First-principles data

BN (boron nitride), knocked-on nitrogen atom, hexagonal BN structure, bonded to 3 B, 192-atom cell at 0 K, at r2SCAN+rVV10's lattice, kicked about 3° off [10-10], 57° from pointing at a bonded neighbour, on a line that passes 0.1 Å from the B atom 2.9 Å ahead by r²SCAN molecular dynamics => farthest excursion of the struck atom (after a recoil of 11.9 eV) 0.94 Å, farthest excursion of the struck atom (after a recoil of 14.3 eV) 1.06 Å, farthest excursion of the struck atom (after a recoil of 17.2 eV) 1.20 Å, farthest excursion of the struck atom (after a recoil of 20.6 eV) 1.35 Å, farthest excursion of the struck atom (after a recoil of 24.8 eV) 1.52 Å, farthest excursion of the struck atom (after a recoil of 29.7 eV) 1.75 Å
GaP (F-43m), recoiling Ga atom, bonded to 4 P, 144-atom cell at 0 K, kicked about 3° off [100], 53° from pointing at a bonded neighbour, on a line that passes 1.8 Å from the P atom 4.2 Å ahead by r²SCAN molecular dynamics => farthest excursion of the struck atom (after a recoil of 18.8 eV) 5.46 Å, farthest excursion of the struck atom (after a recoil of 20.6 eV) 5.59 Å
GaSb (F-43m), recoiling Sb atom, bonded to 4 Ga, 144-atom cell at 0 K, kicked about 3° off [111], 68° from pointing at a bonded neighbour, on a line that passes 2.3 Å from the Ga atom 4.5 Å ahead by r²SCAN molecular dynamics => farthest excursion of the struck atom (after a recoil of 14.3 eV) 5.84 Å
Sb2Te3, recoiling Sb atom, tetradymite structure, bonded to 6 Te, 140-atom cell at 0 K, at r2SCAN+rVV10's lattice, kicked about 3° off the line of one of its bonds, away from that neighbour, 3° from pointing at a bonded neighbour, 127° from the c axis, on a line that passes 0.2 Å from the Te atom 3.2 Å ahead by r²SCAN molecular dynamics => farthest excursion of the struck atom (after a recoil of 22.6 eV) 1.59 Å, farthest excursion of the struck atom (after a recoil of 24.8 eV) 1.62 Å
ordered In0.5Ga0.5As, knocked-on arsenic atom, zinc blende with CuAu ordering, recoil atom bonded to 2 Ga and 2 In, 144-atom cell, T = 0 K, recoil along [1 -0.47 -0.69], 56° away from the closest nearest-neighbour bond direction, passing 1.2 Å from the In atom 4.8 Å ahead by r²SCAN molecular dynamics => farthest excursion of the struck atom (after a recoil of 6.91 eV) 2.56 Å, farthest excursion of the struck atom (after a recoil of 8.29 eV) 2.88 Å, farthest excursion of the struck atom (after a recoil of 9.95 eV) 3.40 Å, farthest excursion of the struck atom (after a recoil of 11.9 eV) 4.54 Å, farthest excursion of the struck atom (after a recoil of 13.1 eV) 5.89 Å, farthest excursion of the struck atom (after a recoil of 14.3 eV) 6.66 Å
InGaZnO4 (IGZO), knocked-on oxygen atom, layered Ga/Zn-ordered structure (b < a < c), PKA bonded to 1 Ga and 3 In, 182-atom supercell at 0 K, recoil along [-0.93 1 -0.13], 51° from aiming at a bonded neighbour, passing 0.7 Å from the O atom 3.3 Å ahead by r²SCAN molecular dynamics => farthest excursion of the struck atom (after a recoil of 11.9 eV) 2.39 Å, farthest excursion of the struck atom (after a recoil of 14.3 eV) 2.62 Å, farthest excursion of the struck atom (after a recoil of 17.2 eV) 4.14 Å, farthest excursion of the struck atom (after a recoil of 18.8 eV) 4.26 Å